crystal	space group	system	functional	electronic density of states near the Fermi level (within about 0.2 eV) [states/eV per atom]	mean Fermi velocity ⟨vF⟩ [10⁵ m/s]
rhombohedral HgPSe₂	R3̄m, no. 166	at 1.5 gigapascals	r2SCAN meta-GGA	0.450	7.250